rev-vdW-DF2 run on the reaction Al(CH3CH(CH2)CH3)2Cl* → Al(CH3CH(CH2)CH3)2* + Cl* on Al-terminated Al3Ta(110) finished: stretched Al-Cl bond length in the TS geometry (bond breaking) = 3.85 angstrom, absolute value of the transition-state imaginary frequency, frozen slab = 20 cm⁻¹, q_Bader(ads) at the TS = -1.11 e, change in forward activation energy on including zero-point energy = -0.01 eV